{"compound": "amorphous Ga2O3", "system": "Ga atom (bonded to 4 O at 1.84 to 1.92 Å), no defects, quench #7", "method": "r²SCAN with semicore states", "remark": "such values missed their lab check; a learned potential made the glass", "⁷¹Ga quadrupolar coupling constant C_Q [MHz]": -22.5}
{"compound": "amorphous indium gallium oxide with an atomic In:Ga ratio of 1:5", "system": "Ga atom (bonded to 5 O at 1.88 to 1.97 Å), no defects, quench #7", "method": "r²SCAN with semicore states", "remark": "such values missed their lab check; a learned potential made the glass", "⁷¹Ga quadrupolar coupling constant C_Q [MHz]": 21.5}
{"compound": "amorphous gallium zinc oxide with an atomic Ga:Zn ratio of 1:1", "system": "Ga atom (bonded to 5 O; to 4 O without the defect; 3.92 Å from the defect) at an O vacancy (charge +2; the missing O was bonded to 2 Ga and 2 Zn; nearest metals Ga at 1.9 Å, Zn at 2.2 Å, Zn at 2.3 Å, Ga at 3.3 Å and Zn at 3.6 Å)", "method": "HSE06 on r²SCAN geometries", "remark": "such values missed their lab check; a learned potential made the glass; includes a lasting rearrangement of the glass", "⁷¹Ga quadrupolar coupling constant C_Q [MHz]": 19.2}
{"compound": "amorphous Ga-Zn oxide (Ga:Zn = 5:1)", "system": "Ga atom (bonded to 4 O and 1 H; to 4 O without the defect; 1.81 Å from the defect) at interstitial H (charge -1; as H on metal; nearest metals Ga at 1.7 Å, Ga at 1.8 Å, Ga at 2.8 Å, Ga at 3.0 Å and Ga at 3.6 Å)", "method": "r2SCAN", "remark": "such values missed their lab check; a learned potential made the glass; usually not the lowest form at this charge; includes a lasting rearrangement of the glass; the sign means little, as η is near 1", "⁷¹Ga quadrupolar coupling constant C_Q [MHz]": 14.7, "ηQ": 0.99}
{"compound": "amorphous gallium zinc oxide with an atomic Ga:Zn ratio of 2:1", "system": "Ga atom (bonded to 4 O; 3.63 Å from the defect) at interstitial H (charge -1; as a hydroxyl; nearest metals Ga at 2.4 Å, Ga at 2.4 Å, Ga at 2.6 Å, Ga at 2.9 Å and Ga at 3.0 Å)", "method": "r2SCAN", "remark": "such values missed their lab check; a learned potential made the glass; metals trap two of the electrons; includes a lasting rearrangement of the glass", "⁷¹Ga quadrupolar coupling constant C_Q [MHz]": 14.7, "ηQ": 0.48}
{"compound": "amorphous mixed oxide of indium, gallium and zinc in the atomic proportions 2:3:1", "system": "Ga atom (neighbours O at 1.86, 1.90, 1.91 and 1.99 Å; H at 1.63 Å; nearest metal Ga at 3.00 Å; 1.63 Å from the defect) at an O vacancy with one H 2.9 Å away (charge -1; as H on metal; the missing O was bonded to 2 In and 2 Ga; the metals nearest to the vacant site are Zn at 0.9 Å, In at 2.2 Å, In at 2.4 Å, Ga at 2.6 Å and Zn at 3.4 Å)", "method": "HSE06 on r²SCAN geometries", "remark": "such values missed their lab check; a learned potential made the glass; metals trap two of the electrons, and in HSE06 such forms are almost never as stable as charge +1", "⁷¹Ga quadrupolar coupling constant C_Q [MHz]": 11.4, "ηQ": 0.82}
{"compound": "amorphous In-Ga oxide (In:Ga = 1:1)", "system": "Ga atom (bonded to 5 O; 3.48 Å from the defect) at an O vacancy with one H 3.0 Å away (charge +1; as H on metal; the missing O was bonded to 2 In and 2 Ga; the metals nearest to the vacant site are In at 2.2 Å, Ga at 2.4 Å, Ga at 2.4 Å, In at 2.8 Å and Ga at 3.4 Å)", "method": "LAK on r²SCAN geometries", "remark": "such values missed their lab check; a learned potential made the glass", "⁷¹Ga quadrupolar coupling constant C_Q [MHz]": 28.3}
{"compound": "amorphous mixed oxide of indium, gallium and zinc in the atomic proportions 1:4:1", "system": "Ga atom (bonded to 4 O; 3.48 Å from the defect) at interstitial H (charge +1; as a hydroxyl; nearest metals Ga at 2.4 Å, Zn at 2.5 Å, Ga at 3.1 Å, Ga at 3.2 Å and Ga at 3.3 Å)", "method": "HSE06 on r²SCAN geometries", "remark": "such values missed their lab check; a learned potential made the glass; includes a lasting rearrangement of the glass", "⁷¹Ga quadrupolar coupling constant C_Q [MHz]": 23.2}
{"compound": "amorphous indium gallium oxide with an atomic In:Ga ratio of 1:2", "system": "Ga atom (bonded to 5 O; 3.99 Å from the defect) at interstitial H (charge +1; as a hydroxyl; nearest metals Ga at 2.4 Å, Ga at 2.4 Å, Ga at 3.0 Å, Ga at 3.1 Å and In at 3.4 Å)", "method": "LAK on r²SCAN geometries", "remark": "such values missed their lab check; a learned potential made the glass", "⁷¹Ga quadrupolar coupling constant C_Q [MHz]": 8.4}
{"compound": "amorphous mixed oxide of indium, gallium and zinc in the atomic proportions 3:2:1", "system": "Ga atom (bonded to 4 O; 3.13 Å from the defect) at an O vacancy holding one H (charge -1; as H on metal; the missing O was bonded to 1 In, 1 Ga and 1 Zn; nearest metals In at 1.7 Å, Ga at 1.8 Å, Ga at 2.7 Å, Ga at 3.1 Å and In at 3.7 Å)", "method": "HSE06 on r²SCAN geometries", "remark": "such values missed their lab check; a learned potential made the glass; metals trap two of the electrons, and in HSE06 such forms are almost never as stable as charge +1; includes a lasting rearrangement of the glass", "⁷¹Ga quadrupolar coupling constant C_Q [MHz]": 19.4}